{"compound": "Ga2Al5As5P2", "space_group": "R3m", "method": "r2SCAN meta-GGA", "average electron effective mass [mₑ]": 0.21}
{"compound": "Cu3VS2Te2", "space_group": "Cmm2", "method": "GGA-PBEsol", "average electron effective mass [mₑ]": 1.29}
{"compound": "CsK3Zn2Se4", "space_group": "Cm", "method": "HSE06 hybrid DFT", "average electron effective mass [mₑ]": 0.26}
{"compound": "CaZn4SeTe4", "space_group": "Imm2", "method": "TASK", "average electron effective mass [mₑ]": 0.21}
{"compound": "Zn5Se3STe", "space_group": "Cm", "method": "GGA-PBEsol", "average electron effective mass [mₑ]": 0.10}
{"compound": "AgAl2Se3I", "space_group": "Cm", "method": "r2SCAN meta-GGA", "average electron effective mass [mₑ]": 0.21}
{"compound": "ZnHg2S3", "space_group": "Cc", "method": "HSE06 hybrid DFT", "average electron effective mass [mₑ]": 0.11}
{"compound": "MgCuAgHfTe4", "space_group": "I-4", "method": "optB86b-vdW", "remark": "doubtful", "average electron effective mass [mₑ]": 0.46}
{"compound": "ScRhZn2Cd2", "space_group": "Imm2", "method": "r2SCAN meta-GGA", "remark": "doubtful: the gap is so narrow that the bands may be inverted", "average electron effective mass [mₑ]": 0.93}
{"compound": "BaSrCa4P4", "space_group": "C2/m", "method": "r2SCAN meta-GGA", "remark": "doubtful", "average electron effective mass [mₑ]": 0.66}
{"compound": "Cs3KAuI2Cl", "space_group": "Pm", "method": "r2SCAN meta-GGA", "average electron effective mass [mₑ]": 0.69}
{"compound": "InAl2Te3", "space_group": "C2/m", "method": "r²SCAN+D4", "average electron effective mass [mₑ]": 0.43}
{"compound": "K2SrOsO6", "space_group": "Fm-3m", "method": "MN15-L", "average electron effective mass [mₑ]": 0.82}
{"compound": "CaZnSi2N4", "space_group": "I-4", "method": "r2SCAN meta-GGA", "average electron effective mass [mₑ]": 0.35}
{"compound": "AgZnVO4", "space_group": "I-4", "method": "DFT-LDA", "average electron effective mass [mₑ]": 1.29}
{"compound": "SnHg3ZnS5", "space_group": "R3m", "method": "HSE06 hybrid DFT", "average electron effective mass [mₑ]": 0.14}
{"compound": "CdHg3S3Te", "space_group": "R3m", "method": "HSE12+SOC", "average electron effective mass [mₑ]": 0.07}
{"compound": "CsLiGa2S4", "space_group": "I-4", "method": "r2SCAN meta-GGA", "average electron effective mass [mₑ]": 0.37}
{"compound": "Hf2ZrSe4S2", "space_group": "Cm", "method": "GGA-PBEsol", "average electron effective mass [mₑ]": 0.46}
{"compound": "Ir2SbAsSe2", "space_group": "P21", "method": "SCAN", "average electron effective mass [mₑ]": 0.37}
{"compound": "LuSi2NbO8", "space_group": "I-4m2", "method": "GGA-PBEsol", "remark": "doubtful", "average electron effective mass [mₑ]": 2.07}
{"compound": "MgH4O2I2", "space_group": "C2/m", "method": "r²SCAN+D3(BJ)", "average electron effective mass [mₑ]": 0.33}
{"compound": "Rb2NaAgTiSe4", "space_group": "C222", "method": "optB88-vdW", "average electron effective mass [mₑ]": 1.36}
{"compound": "In3GaAl2Sb6", "space_group": "Pmm2", "method": "HISS", "average electron effective mass [mₑ]": 0.07}
{"compound": "SrAgTeCl", "space_group": "P4/nmm", "method": "MGGAC", "average electron effective mass [mₑ]": 0.32}
{"compound": "AgAlSiTeSe3", "space_group": "P1", "method": "GGA-PBEsol", "remark": "doubtful", "average electron effective mass [mₑ]": 0.20}
{"compound": "SnTiS2Se2", "space_group": "P3m1", "method": "r²SCAN+rVV10", "remark": "doubtful: the gap is so narrow that the bands may be inverted", "average electron effective mass [mₑ]": 1.03}
{"compound": "Sr3SnSe4", "space_group": "Pm-3m", "method": "DFT-LDA", "average electron effective mass [mₑ]": 0.09}
{"compound": "GaBr2I", "space_group": "C2/m", "method": "GLLB-SC", "average electron effective mass [mₑ]": 0.72}
{"compound": "Tl2ZnSiTe4", "space_group": "I-42m", "method": "BEEF-vdW", "average electron effective mass [mₑ]": 0.43}
{"compound": "LuClI2", "space_group": "P21/m", "method": "rVV10", "remark": "doubtful", "average electron effective mass [mₑ]": 0.85}
{"compound": "LaNbS4", "space_group": "P2/c", "method": "r2SCAN meta-GGA", "average electron effective mass [mₑ]": 1.19}